| Compound | Symmetry | Method | Electron effective mass [m_e] |
|---|---|---|---|
| PaIBr | C2/m | r2SCAN+rVV10 | 6.50 |